Calculated properties

compound & functional & remark & reaction barrier referenced to the separately adsorbed reactants [eV] \\
\hline
surface reaction CHCCHCHCHCHO* + O* ⟶ CHCCHCCHCHO* + OH* on the Ru(0001) slab & RPBE//rev-vdW-DF2 & - & 1.56 \\
MoO$_2$Cl$_2$* + SiH$_3$* → MoO$_2$Cl* + SiH$_3$Cl* on Mo(111) & RPBE//rev-vdW-DF2 & only an estimate, as no saddle converged & 2.28 \\